DFT results

Calculations on the reaction AlCl3* → Al vacancy + AlCl3(g) at a top Al atom (originally bonded to 3 F and 3 O) on fluorinated α-Al2O3 (0001) surface with an F coverage of 10.2 nm⁻² (after surface restructuring, in a cell of 1.37 nm²) with RPBE//r2SCAN+rVV10 (remark: not checked against measurements; a state may be metastable; the starting site has a lower form; the surface has many rebuilt forms, and lower ones may exist) yield a ΔE_des of the etch product of 2.26 eV.

With r2SCAN+rVV10, we obtain for the reaction Al(NMe2)3* → Al vacancy + Al(NMe2)3(g) at a top Al atom (originally bonded to 5 F) on non-crystalline AlF3 (surface area of 1.39 nm² per cell) (remark: not checked against measurements; one site of one small amorphous model) a ΔE_des of the etch product of 4.30 eV.

With rev-vdW-DF2//r2SCAN+rVV10, we obtain for the reaction InH* + 2 F* → In vacancy + InHF2(g) at a top In atom (originally bonded to 3 O and 3 F) on surface-fluorinated bixbyite In2O3(111) (F coverage: 3.4 atoms/nm²) (surface area of 1.78 nm² per cell) (remark: not checked against measurements; a state may be metastable) a ΔE_des of the etch product of 4.12 eV.

Calculations on the reaction Hf(HCOO)* + 3 Cl* → Hf vacancy + HfCl3(HCOO)(g) at a top Hf atom (originally bonded to 4 O and 3 Cl) on Cl-terminated m-HfO2(-111) (9.2 Cl nm⁻²) (surface area of 1.31 nm² per cell) with rev-vdW-DF2//r2SCAN+rVV10 (remark: not checked against measurements; a state may be metastable; includes the strain of a crowded layer; may include a rearrangement of the surface) yield a ΔE_des of the etch product of 1.90 eV.

Calculations on the reaction Zn(NH2)* + F* → Zn vacancy + ZnF(NH2)(g) at a top Zn atom (originally bonded to 4 F and 1 O) on fluorinated wurtzite ZnO(10-10), with 11.9 F per nm² (1.34 nm² cell) with ωB97M-V//r2SCAN+rVV10 (remark: not checked against measurements; the surface is metastable, as it has a lower form) yield a ΔE_des of the etch product of 3.15 eV.

Calculations on the reaction Hf(acac)* + 3 F* → Hf vacancy + HfF3(acac)(g) at a top Hf atom (originally bonded to 6 F) on HfF4(100) slab (surface area of 1.52 nm² per cell) with rev-vdW-DF2//r2SCAN+rVV10 (remark: not checked against measurements) yield a ΔE_des of the etch product of 3.51 eV.

Calculations on the reaction SnH2* + 2 F* → Sn vacancy + SnH2F2(g) at a top Sn atom (originally bonded to 5 O and 1 F) on fluorinated (110) face of rutile-phase SnO2 carrying 9.3 fluorine atoms per square nanometer (surface area of 1.29 nm² per cell) with ωB97M-V//r2SCAN+rVV10 (remark: not checked against measurements; a state may be metastable; sensitive to the slab's thickness) yield a ΔE_des of the etch product of 3.38 eV.

Calculations on the reaction Zr(CH3)* + 3 F* → Zr vacancy + ZrF3(CH3)(g) at a top Zr atom (originally bonded to 6 F) on β-ZrF4(100) (1.54 nm² cell) with ωB97M-V//r2SCAN+rVV10 (remark: not checked against measurements) yield a ΔE_des of the etch product of 3.46 eV.

Calculations on the reaction Ga(CF3COO)3* + 3 H* (on O) → Ga vacancy holding 3 H + Ga(CF3COO)3(g) at a top Ga atom (originally bonded to 3 O) on bare β-Ga2O3(010) (1.37 nm² cell) with r2SCAN+rVV10 (remark: not checked against measurements; a state may be metastable; crowded by its periodic images; the surface is metastable, as it has a lower form) yield a ΔE_des of the etch product of 5.42 eV.

With ωB97M-V//r2SCAN+rVV10, we obtain for the reaction HfCl3* + F* → Hf vacancy + HfFCl3(g) at a top Hf atom (originally bonded to 6 F) on HfF4(100) slab (surface area of 1.52 nm² per cell) (remark: not checked against measurements; a state may be metastable) a ΔE_des of the etch product of 3.12 eV.

Calculations on the reaction Co* + 2 Cl* → Co vacancy + CoCl2(g) at a top Co atom (originally bonded to 5 Cl) on CoCl2(10-14) slab (surface area of 1.49 nm² per cell) with RPBE//r2SCAN+rVV10 (remark: not checked against measurements) yield a ΔE_des of the etch product of 0.88 eV.

With RPBE//r2SCAN+rVV10, we obtain for the reaction Ni(CF3COO)* + Cl* → Ni vacancy + NiCl(CF3COO)(g) at a top Ni atom (originally bonded to 5 Cl) on NiCl2(10-14) slab (surface area of 1.44 nm² per cell) (remark: not checked against measurements) a ΔE_des of the etch product of 1.11 eV.

Calculations on the reaction Zn(N2H4)2* + 2 Cl* → Zn vacancy + ZnCl2(N2H4)2(g) at a top Zn atom (originally bonded to 4 Cl) on δ-phase ZnCl2(100) (surface area of 1.82 nm² per cell) with RPBE//r2SCAN+rVV10 (remark: not checked against measurements) yield a ΔE_des of the etch product of 0.73 eV.

With rev-vdW-DF2//r2SCAN+rVV10, we obtain for the reaction Ga(hfac)2* + F* → GaF(hfac)2(g) at the added Ga atom (originally bonded to 6 F) on GaF3(01-12) plus one GaF3 unit (surface area of 2.01 nm² per cell) (remark: not checked against measurements) a ΔE_des of the etch product of 2.38 eV.

Calculations on the reaction Fe(acac)* + Cl* → Fe vacancy + FeCl(acac)(g) at a top Fe atom (originally bonded to 5 Cl) on FeCl2(10-14) slab (surface area of 1.50 nm² per cell) with RPBE//r2SCAN+rVV10 (remark: not checked against measurements; includes a rearrangement of the surface; its electronic state is in doubt; the vacancy's form may be peculiar to r2SCAN+rVV10) yield a ΔE_des of the etch product of -0.65 eV.

With ωB97M-V//r2SCAN+rVV10, we obtain for the reaction NiCl* + F* → Ni vacancy + NiFCl(g) at a top Ni atom (originally bonded to 5 F) on NiF2(110) slab (surface area of 1.20 nm² per cell) (remark: not checked against measurements; a state may be metastable) a ΔE_des of the etch product of 5.03 eV.